In3Pd12Co (P4/mmm), neutral vacant In site (site 1 of 2), supercell of 32 atoms | GGA-PBEsol | electronic DOS in a window of about ±0.4 eV centered on the Fermi energy: 1.018 states/eV per atom | degree of spin polarisation around EF: -18.29 % | total magnetic moment per cell: 5.879 μB | largest on-site spin moment: 2.081 μB
Pt3V12As (Pmmm) | r²SCAN (remark: doubtful: the average over energy may be far from the value at the Fermi level itself, and can even change the other way) | electronic DOS in a window of about ±0.4 eV centered on the Fermi energy: 1.040 states/eV per atom
Sn3GaTi2 (Pm) | LDA | electronic DOS in a window of about ±0.4 eV centered on the Fermi energy: 0.467 states/eV per atom
ordered Ni2Ge0.75Si0.25 (Imm2), neutral vacant Ni site (site 2 of 5), supercell of 36 atoms | r2SCAN+rVV10 | electronic DOS in a window of about ±0.4 eV centered on the Fermi energy: 0.526 states/eV per atom
Ti6BP2 (P-62m) | HISS | electronic DOS in a window of about ±0.4 eV centered on the Fermi energy: 0.272 states/eV per atom
ZnIrY (P31m), neutral Y-on-Ir antisite (next to 3 Y and 6 Zn), supercell of 27 atoms | LDA | electronic DOS in a window of about ±0.4 eV centered on the Fermi energy: 0.596 states/eV per atom
In3Pt2 (P-3m1), Ge-on-Pt substitution, 1/12 substitution | GGA-PBEsol | electronic DOS in a window of about ±0.4 eV centered on the Fermi energy: 0.299 states/eV per atom
InB4P5 (Imm2) | GFN1-xTB (tight binding) | electronic DOS in a window of about ±0.4 eV centered on the Fermi energy: 0.018 states/eV per atom
Mo4HfSc (F-43m), Ta-on-Mo substitution, 1/16 substitution | r2SCAN+SOC | electronic DOS in a window of about ±0.4 eV centered on the Fermi energy: 0.843 states/eV per atom
Cu4ZnSn (F-43m), Cd substituting for Sn, 1 in 4 | GGA-PBEsol | electronic DOS in a window of about ±0.4 eV centered on the Fermi energy: 0.353 states/eV per atom
WVS2Se2 (P1), neutral Se vacancy (site 2 of 4), 24-atom cell | HSE12s | electronic DOS in a window of about ±0.4 eV centered on the Fermi energy: 0.283 states/eV per atom
Ga4Pt3RuY2 (P-4m2), neutral interstitial Y, supercell of 30 atoms | HSE | electronic DOS in a window of about ±0.4 eV centered on the Fermi energy: 0.331 states/eV per atom
Sc2Pd2Pb (P4/mbm), Zn substituting for Pb, 1 in 6 | HSE | electronic DOS in a window of about ±0.4 eV centered on the Fermi energy: 0.446 states/eV per atom
Sc2Zn3Si (Fmmm) | HSE | electronic DOS in a window of about ±0.4 eV centered on the Fermi energy: 0.445 states/eV per atom
Pt5Ge (C2/m), neutral vacant Pt site (next to 2 Ge and 10 Pt), supercell of 36 atoms | GGA-PBEsol | electronic DOS in a window of about ±0.4 eV centered on the Fermi energy: 0.787 states/eV per atom
SnGe4Si9 (R3m), neutral vacant Si site (site 8 of 9), supercell of 42 atoms | HSE | electronic DOS in a window of about ±0.4 eV centered on the Fermi energy: 0.106 states/eV per atom
In6AuSr2 (P-3) | HSE | electronic DOS in a window of about ±0.4 eV centered on the Fermi energy: 0.409 states/eV per atom
Bi3Sr5 (P63/mcm) | HSEsol | electronic DOS in a window of about ±0.4 eV centered on the Fermi energy: 0.238 states/eV per atom
AgPdLa2Sb4 (P-4m2), Cd-on-Pd substitution, 1/4 substitution | r²SCAN | electronic DOS in a window of about ±0.4 eV centered on the Fermi energy: 0.407 states/eV per atom
L12 Ir3Ti | LDA | electronic DOS in a window of about ±0.4 eV centered on the Fermi energy: 0.746 states/eV per atom
CrNi3S4 (P-43m), Cl substituting for S, 1 in 16 | rMS-RPBEl | electronic DOS in a window of about ±0.4 eV centered on the Fermi energy: 0.651 states/eV per atom | degree of spin polarisation around EF: -16.59 % | total magnetic moment per cell: 4.392 μB | largest on-site spin moment: 0.297 μB
α-MoB2, Lu-on-Mo substitution, 12.5% Lu doping | r²SCAN | electronic DOS in a window of about ±0.4 eV centered on the Fermi energy: 0.421 states/eV per atom
GaRh5S8 (I-4m2), neutral O at an interstitial site, supercell of 28 atoms | MS-B86bl | electronic DOS in a window of about ±0.4 eV centered on the Fermi energy: 0.412 states/eV per atom
A15 Mo3Sn (Pm-3n), Au substituting for Mo, 1 in 24 | r²SCAN | electronic DOS in a window of about ±0.4 eV centered on the Fermi energy: 0.591 states/eV per atom